Computed values

With r2SCAN shifted to the HSE06 gap with spin–orbit coupling, we obtain for lead bromide iodide (Pnma) a n_a(589 nm) of 2.90, a n_b(589 nm) of 3.11 and a refractive index n_c at 589 nm of 2.84.

Calculations on FeMnNb₆ (I4/mmm) with DFT-r2SCAN yield an E_f of 0.05 eV/atom.

With r2SCAN+rVV10, we obtain for Rb2AgYCl6 (P21/c) an E_f of -2.19 eV/atom.

Calculations on GaZn (C2/m) with DFT-r2SCAN yield a CIELAB lightness of 92, a CIE 1976 a* coordinate of -1, a b* (CIELAB color) of -2 and a chroma (C*_ab) of 2.

With DFT-r2SCAN, we obtain for Y6Ni2Ge (Immm) a net magnetization of 0.007 T and a DOS spin polarization at E_F of 0.0 %.

Calculations on Sr3Au4Ge4 (Immm) with DFT-r2SCAN yield a theoretical bandgap of 0.00 eV.

Calculations on PdPt2Au9 (P4/mmm) with DFT-r2SCAN yield a R(450 nm) of 54 %, a R(550 nm) of 52 %, a R(633 nm) of 60 % and a R(650 nm) of 62 %.

Calculations on PtMoHf₆ (I4/mmm) with DFT-r2SCAN yield a Re(ε) at 633 nm of 2.1 and an imaginary dielectric function ε_2(633 nm) of 18.

Calculations on Au₂Mg₉Ba (I4₁/amd) with DFT-r2SCAN yield an electron occupation of the 5p subshell per barium atom of 6.0, an E_F-referenced center of mass of the occupied Ba 5p partial DOS of -13.90 eV, an electron occupation of the 5d subshell per gold atom of 9.8 and an E_F-referenced center of mass of the occupied Au 5d partial DOS of -4.93 eV.

Calculations on C₈H₂₀N₂O₂S (C2/c) with r2SCAN+rVV10 shifted to the HSE06 gap yield a direct absorption onset at α = 1 μm⁻¹ of 7.60 eV, a theoretical absorption onset energy minus bandgap of 0.68 eV, a direct absorption onset at α = 10 μm⁻¹ of 8.61 eV, an absorption coefficient at 589 nm from direct transitions of 0.00 per μm and a limiting efficiency of a 0.5-micrometre-thick solar cell based on the direct absorption spectrum of 0.0 %.

Calculations on Rb2LiPuBr5 (Cmc21) with r2SCAN+U yield an average QTAIM charge of Rb of 0.85 e, an average QTAIM charge of Li of 0.90 e, an average QTAIM charge of Pu of 1.50 e and an average QTAIM charge of Br of -0.82 e.

Calculations on PdLiRb₂F₆ (I4/mmm) with DFT-r2SCAN yield a ΔE to next VB (same spin) of 0.98 eV.